Relaxed structures from a DFT study of the aqueous cleavage of the Si-O bond of Si(OH)3-OTi(OH)3 (a cluster model of a silicate of Ti) by HF2⁻; 3 further explicit waters

They can include metastable forms and fragments. Learned potentials proposed many of the starting structures.

An intermediate (2 F, 13 H, 10 O, 1 Si and 1 Ti atoms, charge -1, singlet), relaxed in B3LYP-D4 in a continuum of water:
27
pbc="F F F"
O -2.434 -0.105 -1.95
Ti -0.979 0.5 -0.973
O -1.247 -0.998 0.542
O -0.794 2.128 -1.885
O 0.324 -0.525 -1.587
Si 1.804 -1.404 -1.238
O 1.911 -1.973 -2.813
O 0.992 -2.289 -0.043
O 2.543 0.051 -0.777
F 3.265 -2.259 -0.883
F -2.151 0.195 2.623
O 0.512 1.35 0.405
O -2.318 1.489 0.451
O 0.247 1.028 3.07
H -3.296 0.329 -1.849
H -0.433 -1.562 0.574
H -0.055 2.701 -1.632
H 0.778 0.291 3.406
H 1.551 -2.905 0.451
H 3.443 -0.058 -0.436
H 1.175 -1.662 -3.36
H 1.384 0.983 0.112
H 0.449 1.201 1.387
H -2.328 1.081 1.376
H -2.135 2.435 0.563
H -0.687 0.677 3.014
H -1.52 -0.7 1.454

The products' complex (2 F, 13 H, 10 O, 1 Si and 1 Ti atoms, charge -1, singlet), relaxed in B3LYP-D4 in a continuum of water:
27
pbc="F F F"
O 0.576 1.121 0.554
Ti 0.935 -1.006 0.182
O 1.654 -0.44 -1.52
O 1.867 -2.613 0.503
O -0.588 -1.473 -0.327
Si -1.526 0.985 -2.674
O -2.308 2.02 -1.699
O 0.073 1.256 -2.742
O -1.886 -0.578 -2.41
F -2.12 1.322 -4.137
F -1.838 1.804 0.789
O 0.464 -0.918 2.314
O 3.123 -0.12 1.025
O -1.993 0.017 2.66
H 0.919 1.658 -0.176
H 2.574 -0.137 -1.501
H 1.394 -3.448 0.374
H -0.39 1.406 0.669
H 0.706 0.6 -2.308
H -1.43 -0.995 -1.617
H -2.151 1.949 -0.706
H -2.643 -0.657 2.408
H -0.472 -0.594 2.49
H 3.56 -0.752 1.617
H 3.001 0.679 1.561
H 0.531 -1.788 2.737
H -2.032 0.703 1.936

The reactants' complex (2 F, 13 H, 10 O, 1 Si and 1 Ti atoms, charge -1, singlet), relaxed in B3LYP-D4 in a continuum of water:
27
pbc="F F F"
O 0.553 -1.583 -1.462
Ti 1.203 -0.345 -0.353
O 2.089 0.795 -2.048
O 1.914 1.497 0.648
O 0.331 -0.724 1.221
Si -0.961 -0.558 2.204
O -0.847 -1.534 3.521
O -1.054 0.992 2.718
O -2.324 -1.078 1.474
F -0.236 2.757 1.028
F -2.663 -0.074 -0.866
O 2.892 -1.024 -0.08
O -1.927 -2.123 -2.227
O -0.368 1.016 -0.888
H -0.365 -1.819 -1.791
H 2.636 0.262 -2.648
H 1.145 2.112 0.869
H -0.155 -1.337 4.169
H -0.756 1.714 2.091
H -2.511 -0.703 0.564
H 2.533 2.015 0.111
H 1.413 1.215 -2.605
H 3.56 -0.563 0.451
H -2.072 -1.962 -3.172
H -2.309 -1.327 -1.756
H -0.435 1.781 -0.251
H -1.288 0.598 -0.924
